Within DFT (PBEsol), NaZn2Al2 (space group I4/mmm) (remark: without LO-TO splitting) is found to have a highest Γ-point phonon frequency of 379 cm^-1. Ta2W3CN4 (space group Cm) was studied in PET-MAD-S 1.6 (machine-learned potential) (remark: without LO-TO splitting), where its highest Γ-point phonon frequency equals 545 cm^-1.